Simulation summary

CdSb2 [Pna2_1], temperature: 900, bands: hse06, carriers: electrons, doping: 19
functional: strained cells' stresses (r2SCAN)
longitudinal elastic modulus (AMSET input): 60 GPa

KPt2Zn2 [I4/mmm]
functional: r2SCAN meta-GGA
width of the photon-energy range with indefinite permittivity: 0.00 eV
chroma C*: 1
L* value: 74
CIELAB a*: 1
b* (yellowness/blueness): 0.0
minimum plasma frequency over polarization directions: 4.06 eV

Re6RuOs [Pmm2]
functional: r2SCAN meta-GGA
density: 20.22 g/cm³
formation energy with respect to competing phases: 5 meV/atom
density of states at the Fermi level: 0.76 per eV per atom

Pt7Al3O6 [P3m1]
functional: r2SCAN, intrinsic part, bands filled at 300 K
r2SCAN spin Hall conductivity with spin polarization parallel to the spin current: 494 ħ/e S/cm
spin Hall conductivity σ_SH from the r2SCAN meta-GGA: 325 ħ/e S/cm

OsS2 [Pnnm]
functional: HSE06 hybrid DFT
calculated smallest direct band-gap energy E_g,dir: 1.13 eV

CaBeO2 [I-42d]
functional: r2SCAN meta-GGA
density: 3.33 g/cm³
formation energy with respect to competing phases: 187 meV/atom
cohesive energy (E_coh): 5.80 eV atom⁻¹

ZnO [F-43m], temperature: 300
functional: Boltzmann equation in PET-MAD, on a structure that the potential relaxed and DFT didn't
κ_C/(κ_P + κ_C) at room temperature (phonon BTE, ML potential): 1.49 %
MLIP-BTE ratio of four-phonon to total scattering for heat-conducting modes at room temperature: 15.2 %
phonon mean free path at 50% cumulative lattice thermal conductivity at room temperature (BTE, machine-learning potential): 144.4 nm
aa component of the lattice thermal conductivity tensor at room temperature (phonon Boltzmann equation, ML interatomic potential): 65.09 W/(m K)
lattice contribution to the thermal conductivity along b at room temperature (Boltzmann transport, ML interatomic potential): 65.09 W/(m K)
lattice thermal conductivity along [001] at room temperature obtained by solving the BTE with MLIP force constants: 65.09 W/(m K)
experimental value: ZnO (P63mc): thermal conductivity 54 W/(m K) (single crystal, along c, 300 K); ZnO (wurtzite, P63mc): thermal conductivity 60 W/(m K) (in the basal plane)

Sc4C3 [I-43d]
functional: r2SCAN meta-GGA
cell volume per atom: 13.3 Å³/atom